Computed values

TaRh intermetallic (P4/nmm) | MS-PBEl | density of states N(E) averaged over approximately E_F ± 0.2 eV: 0.862 states/eV per atom | mean carrier speed at the Fermi energy: 3.912 10⁵ m/s